Simulation summary

TlRbHgTe in F-43m | SevenNet-0+D3(BJ) (machine-learned potential) | volume per atom: 34.6 Å^3/atom